Computed values

Crystal  Symmetry  System  Functional  Remark  Result
Heusler LiAg2In  -  r2SCAN structure  r2SCAN + SOC + Boltzmann transport with a constant mean free path  not checked against measurements  three-axis average of the transverse orbital MR at a field-mean free path product of 100 T nm 0.76 %; three-axis average of the transverse orbital MR at a field-mean free path product of 1000 T nm 20 %; relative resistivity change from orbital motion in a longitudinal magnetic field, averaged over three axes at Bℓ = 100 T nm 0.25 %; relative resistivity change from orbital motion in a longitudinal magnetic field, averaged over three axes at Bℓ = 1000 T nm 9.4 %
clean AlN(10-10)  -  O atom (bonded to H and O; donating an H bond to N) of intact adsorbed H2O2, coverage 1.08 per nm²  r2SCAN on r2SCAN+rVV10 geometries  at best metastable, as a reacted form is lower; less sure, as electrons probably drifted into a level that the hole pulls down  net Bader charge of the core-ionized oxygen atom, core-hole charge included -0.34 e; adsorbate's uptake of Bader electrons in response to core ionisation (overstates the charge transfer) 0.59
a-HfO2 (6.7 OH/nm²)  -  reaction [C5H7O2]* + Hf(OtBu)4 → OtBu* + [C5H7O2]Hf(OtBu)3* (Hf(OtBu)4 = tetrakis(tert-butoxo)hafnium) at a full inhibitor layer of acetylacetone (enol) (bound by Hacac + OH* → C5H7O2* + H2O; 3.3 per nm²), 1.19 nm² cell, gas at 10 Pa  transition-state theory on rev-vdW-DF2//r2SCAN+rVV10  not checked against measurements; a higher saddle may lie on the way; an unconfirmed saddle; one patch of a glass that a learned potential made; with estimated vibrations  log10 of the fraction of impinging molecules that react at 250 °C -39.1
a-InGaZnO4 obtained at a quenching rate of 3 K ps⁻¹  -  O atom (neighbours Ga at 1.90 Å (which has 4 O), Zn at 1.99 Å (4 O), Zn at 2.19 Å (5 O), In at 2.25 Å (6 O)), defect-free, quenched sample 2  HSE06 ΔSCF on r2SCAN geometries  not checked against measurements; a learned potential made the glass  O 1s core-level binding energy shift relative to the O average in the defect-free film 0.45 eV
amorphous Si3N4 with 4.3 NH2 and 4.3 NH per 100 Å² of surface  -  reaction [C2F3O2]* + Hf(NMe2)4 → NMe2* + [C2F3O2]Hf(NMe2)3 (Hf(NMe2)4 = tetrakis(dimethylamido)hafnium) at a full inhibitor layer of CF3COOH (bound by CF3COOH + NH2* → C2O2F3* + NH3; 3.4 per nm²), 1.16 nm² cell  optB88-vdW//r2SCAN+rVV10  not checked against measurements; its edge-sharing tetrahedra may be unusually reactive; one patch of a glass that a learned potential made; the slab has a lower form  ΔEr for forming the adsorbed products from the non-interacting reactants -1.72 eV; overall reaction energy, separated reactants to separated products -0.96 eV
oxygen-transfer redox reaction Co(CO)2(NO)(g) + N2O(g) → CoO(CO)2(NO)(g) + N2(g)  -  -  transition-state theory with Eckart tunneling on r2SCAN-D4//ωB97X-D3(BJ)  the same calculation in ωB97M-V missed its lab check on rates; spin-contaminated; a lower saddle may exist; one step's saddle wasn't found in DFT; needs a change of spin, so may be far slower  base-10 logarithm of the bimolecular rate constant in cm³ molecule⁻¹ s⁻¹ for the triplet path at 100 °C in the high-pressure limit -29.7; base-10 logarithm of the bimolecular rate constant in cm³ molecule⁻¹ s⁻¹ for the triplet path at 200 °C in the high-pressure limit -26.1; base-10 logarithm of the bimolecular rate constant in cm³ molecule⁻¹ s⁻¹ for the triplet path at 300 °C in the high-pressure limit -23.7; base-10 logarithm of the bimolecular rate constant in cm³ molecule⁻¹ s⁻¹ for the triplet path at 400 °C in the high-pressure limit -21.9
bcc Mo Σ9 (221)[1-10] symmetrical tilt grain boundary containing Al  -  substituting for Mo, 1.12 solute atoms per nm²  PBEsol + Landauer transport  the same calculation in r2SCAN missed its lab check on pure metals' clean boundaries; may not be converged  increase in resistance-area product over the clean boundary -0.020 fΩ m²; areal resistance 0.826 fΩ m²; mean electron reflection probability 50.6 %; area-normalized Landauer conductance 0.6121 ×10¹⁵ S/m²
diamond cubic silicon  Fd-3m, No. 227  vanadium interstitial defect, charge +1, spin 2, about D2d symmetry, nucleus: Si with 4 Si at 2.35 to 2.41 Å and 1 V at 2.74 Å, 2.74 Å from the atom with the most spin, mean of 4 alike  HSE06  the ground state is unsure; the isotropic part lacks core polarization  ²⁹Si A-tensor principal component of least magnitude 1.09 MHz; intermediate-magnitude principal value of the ²⁹Si hyperfine tensor 7.13 MHz; ²⁹Si A-tensor eigenvalue of greatest magnitude 8.14 MHz